compound  case  method  remark  result
hydroxylated β-Ga₂O₃(010) surface (5.8 terminal OH nm⁻², 5.8 bridging OH nm⁻²) after substitution of Cl for 11.6 OH nm⁻²  1.37 nm² supercell  r2SCAN+rVV10  a rebuilt layer, which a real surface needn't reach; from a provisional projection  arithmetic mean of the Cl-Ga ICOHP over added Cl atoms bonded to 2 Ga -4.49 eV; mean ICOBI per Cl–Ga bond, added Cl with 2 Ga neighbors 0.55
GaN(10-10), starting from the clean surface, with 4.1 N per nm² each exchanged for 3 Cl  0.99 nm² supercell  r2SCAN+rVV10  a rebuilt layer, which a real surface needn't reach; from a provisional projection  arithmetic mean of the Cl-Ga ICOHP over added Cl atoms bonded to 2 Ga -4.83 eV; mean ICOBI per Cl–Ga bond, added Cl with 2 Ga neighbors 0.59
initially bare amorphous InGaZnO4, after replacing 3.4 O per nm² by 2 Cl each  1.16 nm² cell  r2SCAN+rVV10  a rebuilt layer, which a real surface needn't reach; from a provisional projection; one patch of a glass that a learned potential made  arithmetic mean of the Cl-Ga ICOHP over added Cl atoms bonded to 1 Ga -7.10 eV; mean ICOBI per Cl–Ga bond, added Cl with 1 Ga neighbors 0.89